First-principles data

| Formula | Space group | Method | Result |
|---|---|---|---|
| intermetallic LuYPd4Al2 | No. 187 | HSE06 | density of states within about 0.2 eV of the Fermi level 0.469 states/eV per atom |
| BaAl2Se2Te2 | No. 66 | r²SCAN | electron effective mass 0.44 m_e |
| tantalum vanadium carbide (TaV2C2) | No. 166 | PET-OMAD-S (machine-learned potential) | elastic constant C44 86.31 GPa; Poisson's ratio (Hill average) 0.295; longitudinal speed of sound in a polycrystal 6.436 km/s; transverse speed of sound in a polycrystal 3.472 km/s; elastic Debye temperature 521.1 K |
| TaAu3 | P4/nmm | MACE-MPA-0 (machine-learned potential) | lowest optical phonon at the zone centre (negative if imaginary) 42.16 cm⁻¹ |